We ran DFT (PBEsol) on O2 Si1 (space group #92) (low cristobalite, (010)[100] shear, all other stress components relaxed) and found that its true shear stress (at 1.4% shear strain) is 0.36 GPa, its true shear stress (at 3.5% shear strain) is 0.91 GPa, its true shear stress (at 7% shear strain) is 1.80 GPa, its true shear stress (at 10.5% shear strain) is 2.67 GPa, its true shear stress (at 14% shear strain) is 3.51 GPa and its true shear stress (at 17.5% shear strain) is 4.33 GPa.